Calculated properties

According to RPBE ΔSCF on r2SCAN+rVV10 geometries, a surface W atom (bonded to 10 W, and to N of the adsorbate; 0.1 Å above the adsorbate-free surface's top heavy atom) beside intact adsorbed BuNH2 on bare (110)-oriented tungsten surface (coverage 0.88 per nm²) (remark: its lab check passed, but had no case like this) has a W 4f7/2 core-level binding energy relative to E_F (calibrated against one experimental peak) of 31.31 eV and a tungsten 4f7/2 core-electron binding energy shift (ΔCEBE) from the same level in the substrate of -0.08 eV.